Calculated properties

When cubic HoIn [Pm$\bar{3}$m, no. 221] is calculated with DFT (r2SCAN), the G is 23 GPa and the Young's modulus of elasticity is 62 GPa. When the triclinic ordered Hf$_{0.75}$Zr$_{0.25}$O$_2$(11$\bar{2}$) surface [P$\bar{1}$, no. 2] is calculated with DFT (r2SCAN), the electron affinity χ from a semilocal functional is 2.75 eV and the ionization potential (semilocal DFT) is 7.18 eV. We ran hybrid DFT (HSE06) on MgZr4O9 [C2/m] and found that its calculated band-gap energy is 5.31 eV. When HgZn4TeSe4 [I-4m2] is calculated with r2SCAN+rVV10, the A({001})/A$_{total}$ from the Wulff construction is 20.6 %. We ran DFT (r2SCAN) on orthorhombic BaSi [Cmcm, no. 63] (spin-restricted) and found that its calculated band-gap energy is 0.00 eV. We ran DFT (PBEsol) on tetragonal CaPt$_2$Zn$_4$ [P4$_2$/mnm, no. 136] and found that its mean atomic volume is 16.6 Å^3/atom. We ran DFT (r2SCAN) on triclinic Sc$_{15}$W$_{16}$MoN$_{48}$ [P1, no. 1] and found that its magnetic moment is 0.00 μB/atom. We ran r2SCANh on monoclinic Ga$_3$Nb$_{12}$AsO$_{36}$ [Cm, no. 8] and found that its magnetic moment is 0.00 μB/atom. We ran the study of adsorption in HSE06+D4 (starting from r2SCAN's structures) on the (102) surface of SrBePF [P4/nmm] and found that its energy change on hydrogen adsorption using the HSE06 hybrid functional with Grimme's D4 dispersion is 1.12 eV. We ran DFT (r2SCAN) on monoclinic MgHfAu$_4$ [C2/m, no. 12] and found that its G is 47 GPa and its Young's modulus of elasticity is 126 GPa. We ran r2SCAN+rVV10 on trigonal Na$_2$CdS$_2$ [P3m1, no. 156] and found that its magnetic moment is 0.00 μB/atom. We ran HSEsol on triclinic SrCd$_{23}$Be$_6$Se$_{30}$ [P1, no. 1] and found that its mean atomic volume is 25.5 Å^3/atom. We ran spin-polarised G0W0@r2SCAN (with r2SCAN+U's spin-orbit coupling added) on orthorhombic MgV$_2$O$_5$ [Cmcm, no. 63] (start: r²SCAN) and found that its G0W0 quasiparticle band gap including spin-orbit coupling (r2SCAN starting point) is 3.54 eV, its exchange splitting of the conduction band edge from G0W0 on top of r2SCAN including spin-orbit coupling is 0.00 eV and its position of the lowest empty d state relative to the CBM from r²SCAN-based G₀W₀ with spin-orbit coupling is 0.00 eV. We ran DFT (r2SCAN) on monoclinic ordered ZnSn$_{0.5}$Si$_{0.5}$N$_2$ [Pc, no. 7] and found that its G is 92 GPa and its Young's modulus of elasticity is 236 GPa. When tetragonal ZrFe$_4$Si$_2$ [P4$_2$/mnm, no. 136] (spin-restricted) is calculated with DFT (r2SCAN), the E$_{form}$ is -0.17 eV atom⁻¹. We ran DFT (r2SCAN) on the tetragonal HfTi$_4$Bi$_4$(110) surface [I4/m, no. 87] (remark: on (110), next to Ti) and found that its r2SCAN dissociative adsorption energy of NH$_3$ (adjacent fragments) is -0.43 eV. When monoclinic LiMgAlSe$_3$ [P2$_1$, no. 4] is calculated with DFT (r2SCAN), the electronic part of the relative permittivity at the r²SCAN level is 4.41. We ran a fit to the RPA's screening (on r2SCAN's bands) on orthorhombic NaTa$_3$O$_8$ [Ibam, no. 72] and found that its inverse screening length is 1.40 Å⁻¹. When the tetragonal Ta$_5$Mo$_4$Fe(110) surface [P4/mmm, no. 123] is calculated with DFT (r2SCAN), the WF is 4.67 eV. We ran DFT (r2SCAN) on Zr4PbC2 [Cmcm] and found that its mean atomic volume is 17.6 Å^3/atom. We ran DFT (r2SCAN) on rock-salt RbBr and found that its crystal density is 3.31 g/cm³ and its E$_{coh}$ per atom is 3.03 eV atom⁻¹. Experimentally, it has a density of 3.359 g/cm³ (NaCl structure) and a cohesive energy of 139.3 kcal/mol. We ran DFT (r2SCAN) on rhombohedral ordered Sr$_{1.75}$Ca$_{0.25}$MnFeO$_6$ [R3m, no. 160] and found that its largest local moment is 3.19 Bohr magnetons, its net magnetization is 0.58 T, its spin polarization ratio at the Fermi energy (absolute value) is 100 % and its energetic preference for ferromagnetism over the lowest-lying alternative ordering is -33 meV per magnetic atom. We ran DFT (r2SCAN) on the α-NaFeO2-type SrHfN$_2$(10$\bar{1}$4) surface and found that its surface energy is 0.81 J m⁻². When a vanadium atom occupying a Ta lattice site in calciotantite (CaTa$_4$O$_{11}$) is calculated with the study of a defect (r2SCAN, against HSE06's band edges), the defect formation energy E$_f$ (E$_F$ at midgap, most favorable chemical potentials) is 0.96 eV. We ran DFT (r2SCAN) on monoclinic CuCdAlTe$_3$ [Cc, no. 9] and found that its E$_{form}$ is -0.46 eV atom⁻¹. When a F interstitial defect (F$_{i}$) in monoclinic Li$_5$As$_4$ [C2/m, no. 12] is calculated with DFT (r2SCAN), the E$_b$ of one added F atom is 4.01 eV, the excess volume of the cell with one added F atom over the pristine cell is 15.2 Å³ and the change in the cell's net magnetic moment due to a single fluorine interstitial is 0.00 Bohr magnetons. When Mg17Zn9MoO27 [R3m] is calculated with DFT (r2SCAN), the crystal density is 4.92 g/cm³, the energy above the lowest-energy combination of other phases is 96 meV per atom and the E$_{coh}$ per atom is 4.69 eV atom⁻¹. We ran r2SCAN+rVV10 on hexagonal Sc$_2$ZnN [P6$_3$/mmc, no. 194] and found that its G is 54 GPa and its Young's modulus of elasticity is 139 GPa. When a neutral Ca vacancy defect (VCa) in tetragonal Cs$_2$CaBr$_4$ [I4/mmm, no. 139] (Ca-rich regime) is calculated with r2SCAN+rVV10, the formation enthalpy is 7.87 eV. We ran a search for surface states (r2SCAN+rVV10) on orthorhombic TlTaS$_3$ [Pnma, no. 62] (remark: may differ on a face or cut of like energy; a narrow gap among heavy atoms, without spin-orbit coupling) and found that its calculated in-gap extent of unoccupied surface states below the bulk CBM is 0.00 eV, its calculated extension of filled surface states into the gap from the valence band edge is 0.00 eV and its calculated portion of the bandgap spanned by surface states is 0.00 eV. We ran DFT (r2SCAN) on a neutral Bi vacancy defect (VBi) in tetragonal BiPt$_2$O$_4$ [I4$_1$/a, no. 88] (Bi-rich regime) and found that its formation enthalpy is 4.07 eV. When the tetragonal LiAgMgI$_4$(001) surface [I$\bar{4}$, no. 82] is calculated with DFT (r2SCAN), the ionisation energy is 6.57 eV.